{"compound": "PdSiS3", "space_group": "C2/m", "method": "rVV10", "frequency of the lowest Γ-point optical mode (negative values denote imaginary frequencies) [cm⁻¹]": 52.41}
{"compound": "ordered Mg₀.₂₅Cd₀.₇₅Se₀.₂₅Te₀.₇₅", "space_group": "Pmm2", "method": "DFT (PBEsol)", "frequency of the lowest Γ-point optical mode (negative values denote imaginary frequencies) [cm⁻¹]": 31.53}